Computed values

| formula | space group | system | functional | remark | result |
|---|---|---|---|---|---|
| MgBi2O6 | No. 136 | gold atom occupying a magnesium lattice site, site fraction 1/4 | rVV10 | doubtful: it includes the strain energy of another functional's geometry | energy of substitution 6.15 eV |
| Pd2AsTe | P21/c | (001) surface, 8.6 Å film | r2SCAN | - | work function φ 4.83 eV |